First-principles data

bare (111)-oriented nickel surface, ordered monolayer of the alkyne C8H6 (R-C≡CH → RCC* + ½ H2, R = phenyl), 3.85 molecules per square nanometre, with 2 in the computational cell by optB88-vdW on rev-vdW-DF2 geometries (remark: not checked against measurements; uncertain by about 0.2 μB) -> coating-induced spin moment change of the ferromagnetic slab -1.5 μB per molecule